DFT results

Formula, Space group, Method, Result
orthorhombic TiMoB, Cmcm, DFT (r2SCAN), "signed spin polarisation of the current (majority +, minority −) 0.00 %; lowest plasma frequency ωp along any direction 3.07 eV; intraband plasma frequency maximised over crystal directions 6.18 eV; ρλ 10.0 10⁻¹⁶ Ω m²; minimum ρλ over the transport axes 6.8 10⁻¹⁶ Ω m²; product of bulk resistivity and mean free path along the least favourable axis 24.3 10⁻¹⁶ Ω m²"
rhombohedral Na2LiAu4, R-3m, DFT (r2SCAN), "signed spin polarisation of the current (majority +, minority −) 0.00 %; lowest plasma frequency ωp along any direction 4.14 eV; intraband plasma frequency maximised over crystal directions 4.15 eV; ρλ 30.8 10⁻¹⁶ Ω m²; minimum ρλ over the transport axes 29.8 10⁻¹⁶ Ω m²; product of bulk resistivity and mean free path along the least favourable axis 32.9 10⁻¹⁶ Ω m²"
tetragonal PtCuGa4, P4/mmm, DFT (r2SCAN), "signed spin polarisation of the current (majority +, minority −) 0.00 %; lowest plasma frequency ωp along any direction 7.23 eV; intraband plasma frequency maximised over crystal directions 7.75 eV; ρλ 9.5 10⁻¹⁶ Ω m²; minimum ρλ over the transport axes 9.1 10⁻¹⁶ Ω m²; product of bulk resistivity and mean free path along the least favourable axis 10.5 10⁻¹⁶ Ω m²"
trigonal SbTe2, P-3m1, r2SCAN+D4, "signed spin polarisation of the current (majority +, minority −) 0.00 %; root mean square Fermi velocity 5.91 10⁵ m/s; intraband plasma frequency for a-axis polarisation 4.57 eV; b-axis plasma energy ħω_p 4.57 eV; c-axis plasma energy ħω_p 4.48 eV; lowest plasma frequency ωp along any direction 4.48 eV"
delta-Pd2Al3, P-3m1, DFT (r2SCAN), "signed spin polarisation of the current (majority +, minority −) 0.00 %; lowest plasma frequency ωp along any direction 5.01 eV; intraband plasma frequency maximised over crystal directions 6.29 eV; ρλ 14.6 10⁻¹⁶ Ω m²; minimum ρλ over the transport axes 12.9 10⁻¹⁶ Ω m²; product of bulk resistivity and mean free path along the least favourable axis 19.8 10⁻¹⁶ Ω m²"
orthorhombic Mo2CoB2, Immm, DFT (r2SCAN), "signed spin polarisation of the current (majority +, minority −) 0.00 %; lowest plasma frequency ωp along any direction 3.67 eV; intraband plasma frequency maximised over crystal directions 4.69 eV; ρλ 10.8 10⁻¹⁶ Ω m²; minimum ρλ over the transport axes 9.0 10⁻¹⁶ Ω m²; product of bulk resistivity and mean free path along the least favourable axis 13.8 10⁻¹⁶ Ω m²"
cubic SrPtSi, P213, DFT (r2SCAN), "signed spin polarisation of the current (majority +, minority −) 0.00 %; lowest plasma frequency ωp along any direction 2.78 eV; intraband plasma frequency maximised over crystal directions 2.78 eV; ρλ 40.0 10⁻¹⁶ Ω m²; minimum ρλ over the transport axes 40.0 10⁻¹⁶ Ω m²; product of bulk resistivity and mean free path along the least favourable axis 40.0 10⁻¹⁶ Ω m²"
Ga2SnBi2, I4/mmm, r2SCAN+rVV10, "signed spin polarisation of the current (majority +, minority −) 0.00 %; root mean square Fermi velocity 11.56 10⁵ m/s; lowest plasma frequency ωp along any direction 7.07 eV; ρλ 10.2 10⁻¹⁶ Ω m²; minimum ρλ over the transport axes 9.5 10⁻¹⁶ Ω m²; product of bulk resistivity and mean free path along the least favourable axis 12.2 10⁻¹⁶ Ω m²"
orthorhombic BaSi, Cmcm, r2SCAN+rVV10, "signed spin polarisation of the current (majority +, minority −) 0.00 %; root mean square Fermi velocity 3.82 10⁵ m/s; lowest plasma frequency ωp along any direction 1.15 eV; ρλ 70.0 10⁻¹⁶ Ω m²; minimum ρλ over the transport axes 39.1 10⁻¹⁶ Ω m²; product of bulk resistivity and mean free path along the least favourable axis 140.0 10⁻¹⁶ Ω m²"
Cs2HgAsBr6, Fm-3m, r2SCAN+rVV10, "signed spin polarisation of the current (majority +, minority −) 0.00 %; root mean square Fermi velocity 7.23 10⁵ m/s; lowest plasma frequency ωp along any direction 2.74 eV; ρλ 48.6 10⁻¹⁶ Ω m²; minimum ρλ over the transport axes 48.6 10⁻¹⁶ Ω m²; product of bulk resistivity and mean free path along the least favourable axis 48.6 10⁻¹⁶ Ω m²"
cubic Li2HgBi, F-43m, r2SCAN+rVV10, "signed spin polarisation of the current (majority +, minority −) 0.00 %; root mean square Fermi velocity 5.54 10⁵ m/s; lowest plasma frequency ωp along any direction 4.66 eV; ρλ 13.2 10⁻¹⁶ Ω m²; minimum ρλ over the transport axes 13.2 10⁻¹⁶ Ω m²; product of bulk resistivity and mean free path along the least favourable axis 13.2 10⁻¹⁶ Ω m²"
tetragonal SrOsSi, P4/nmm, DFT (r2SCAN), "signed spin polarisation of the current (majority +, minority −) 0.00 %; lowest plasma frequency ωp along any direction 0.68 eV; intraband plasma frequency maximised over crystal directions 2.47 eV; ρλ 40.5 10⁻¹⁶ Ω m²; minimum ρλ over the transport axes 28.5 10⁻¹⁶ Ω m²; product of bulk resistivity and mean free path along the least favourable axis 264.7 10⁻¹⁶ Ω m²"
hexagonal LaNi3Ge2, P63/mmc, DFT (r2SCAN), "signed spin polarisation of the current (majority +, minority −) 0.00 %; lowest plasma frequency ωp along any direction 3.77 eV; intraband plasma frequency maximised over crystal directions 5.03 eV; ρλ 11.6 10⁻¹⁶ Ω m²; minimum ρλ over the transport axes 10.0 10⁻¹⁶ Ω m²; product of bulk resistivity and mean free path along the least favourable axis 17.4 10⁻¹⁶ Ω m²"
Y2Se, R-3m, DFT (r2SCAN), "signed spin polarisation of the current (majority +, minority −) 0.00 %; lowest plasma frequency ωp along any direction 2.04 eV; intraband plasma frequency maximised over crystal directions 2.37 eV; ρλ 34.9 10⁻¹⁶ Ω m²; minimum ρλ over the transport axes 34.1 10⁻¹⁶ Ω m²; product of bulk resistivity and mean free path along the least favourable axis 35.3 10⁻¹⁶ Ω m²"
orthorhombic Zr2AlSi2, Immm, DFT (r2SCAN), "signed spin polarisation of the current (majority +, minority −) 0.00 %; lowest plasma frequency ωp along any direction 3.56 eV; intraband plasma frequency maximised over crystal directions 4.68 eV; ρλ 15.9 10⁻¹⁶ Ω m²; minimum ρλ over the transport axes 14.1 10⁻¹⁶ Ω m²; product of bulk resistivity and mean free path along the least favourable axis 20.1 10⁻¹⁶ Ω m²"
Heusler Ni2ZrAl, -, DFT (r2SCAN), "signed spin polarisation of the current (majority +, minority −) 0.00 %; lowest plasma frequency ωp along any direction 4.57 eV; intraband plasma frequency maximised over crystal directions 4.57 eV; ρλ 9.4 10⁻¹⁶ Ω m²; minimum ρλ over the transport axes 9.4 10⁻¹⁶ Ω m²; product of bulk resistivity and mean free path along the least favourable axis 9.4 10⁻¹⁶ Ω m²"
Y3SnN, Pm-3m, DFT (r2SCAN), "signed spin polarisation of the current (majority +, minority −) 0.00 %; lowest plasma frequency ωp along any direction 4.17 eV; intraband plasma frequency maximised over crystal directions 4.17 eV; ρλ 14.9 10⁻¹⁶ Ω m²; minimum ρλ over the transport axes 14.9 10⁻¹⁶ Ω m²; product of bulk resistivity and mean free path along the least favourable axis 14.9 10⁻¹⁶ Ω m²"
cubic TaMo3, Fm-3m, DFT (r2SCAN), "signed spin polarisation of the current (majority +, minority −) 0.00 %; lowest plasma frequency ωp along any direction 7.25 eV; intraband plasma frequency maximised over crystal directions 7.25 eV; ρλ 7.9 10⁻¹⁶ Ω m²; minimum ρλ over the transport axes 7.9 10⁻¹⁶ Ω m²; product of bulk resistivity and mean free path along the least favourable axis 7.9 10⁻¹⁶ Ω m²"
tetragonal Y5SbTe4, I4/mmm, DFT (r2SCAN), "signed spin polarisation of the current (majority +, minority −) 0.00 %; lowest plasma frequency ωp along any direction 1.82 eV; intraband plasma frequency maximised over crystal directions 4.37 eV; ρλ 22.1 10⁻¹⁶ Ω m²; minimum ρλ over the transport axes 16.3 10⁻¹⁶ Ω m²; product of bulk resistivity and mean free path along the least favourable axis 74.0 10⁻¹⁶ Ω m²"
rhombohedral La2TeI2, R-3m, DFT (r2SCAN), "signed spin polarisation of the current (majority +, minority −) 0.00 %; lowest plasma frequency ωp along any direction 0.27 eV; intraband plasma frequency maximised over crystal directions 3.36 eV; ρλ 32.1 10⁻¹⁶ Ω m²; minimum ρλ over the transport axes 21.6 10⁻¹⁶ Ω m²; root mean square Fermi velocity 4.53 10⁵ m/s"
orthorhombic MoAl3, Immm, DFT (r2SCAN), "signed spin polarisation of the current (majority +, minority −) 0.00 %; lowest plasma frequency ωp along any direction 2.81 eV; intraband plasma frequency maximised over crystal directions 3.18 eV; ρλ 23.2 10⁻¹⁶ Ω m²; minimum ρλ over the transport axes 21.3 10⁻¹⁶ Ω m²; product of bulk resistivity and mean free path along the least favourable axis 28.0 10⁻¹⁶ Ω m²"
orthorhombic HfZrN, Cmmm, DFT (r2SCAN), "signed spin polarisation of the current (majority +, minority −) 0.00 %; lowest plasma frequency ωp along any direction 3.02 eV; intraband plasma frequency maximised over crystal directions 5.34 eV; ρλ 15.2 10⁻¹⁶ Ω m²; minimum ρλ over the transport axes 8.6 10⁻¹⁶ Ω m²; product of bulk resistivity and mean free path along the least favourable axis 27.0 10⁻¹⁶ Ω m²"
hexagonal ReRu3, P63/mmc, DFT (r2SCAN), "signed spin polarisation of the current (majority +, minority −) 0.00 %; lowest plasma frequency ωp along any direction 5.11 eV; intraband plasma frequency maximised over crystal directions 5.91 eV; ρλ 9.9 10⁻¹⁶ Ω m²; minimum ρλ over the transport axes 7.9 10⁻¹⁶ Ω m²; product of bulk resistivity and mean free path along the least favourable axis 11.4 10⁻¹⁶ Ω m²"
D019 Ti3In, P63/mmc, DFT (r2SCAN), "signed spin polarisation of the current (majority +, minority −) 0.00 %; lowest plasma frequency ωp along any direction 1.86 eV; intraband plasma frequency maximised over crystal directions 2.87 eV; ρλ 23.9 10⁻¹⁶ Ω m²; minimum ρλ over the transport axes 15.6 10⁻¹⁶ Ω m²; product of bulk resistivity and mean free path along the least favourable axis 32.5 10⁻¹⁶ Ω m²"